Formula	Space group	Theory	Saturation magnetic polarisation J_s [T]
Fr2NaPuAt6	Fm-3m	r2SCAN+rVV10	0.12